Computed values

ScAgS2 (space group P3m1, No. 156) was studied in GGA-PBEsol, where its m_h* (harmonic average over directions) equals 0.433 m_0, its polycrystalline shear modulus in the Voigt-Reuss-Hill approximation equals 20.73 GPa, its Young's modulus (Voigt–Reuss–Hill average) equals 57.25 GPa, its C11 equals 114.1 GPa and its C12 equals 54.41 GPa.
Within EV93, Li2Tl2STe3 (space group C2, No. 5) is found to have a m_h* (harmonic average over directions) of 0.340 m_0.
Within GGA-PBEsol, Cs4Br2IClF4 (space group Amm2, No. 38) (remark: doubtful) is found to have a m_h* (harmonic average over directions) of 2.751 m_0.
Al7PSb6 (space group I-4m2, No. 119) was studied in DFT-LDA, where its m_h* (harmonic average over directions) equals 0.193 m_0.
Within SCAN+rVV10, Rb2CdGeS4 (space group I-4, No. 82) is found to have a m_h* (harmonic average over directions) of 1.074 m_0.
Within TASK, GaAl2NP2 (space group P3m1, No. 156) is found to have a m_h* (harmonic average over directions) of 0.337 m_0.
Ra2ZnWO6 (space group Fm-3m, No. 225) was studied in DFT-LDA, where its m_h* (harmonic average over directions) equals 0.898 m_0, its polycrystalline shear modulus in the Voigt-Reuss-Hill approximation equals 55.43 GPa, its Young's modulus (Voigt–Reuss–Hill average) equals 148.0 GPa, its C11 equals 184.2 GPa and its C12 equals 132.4 GPa.
TlHCl2 (space group R-3m, No. 166) was studied in WC, where its m_h* (harmonic average over directions) equals 2.717 m_0.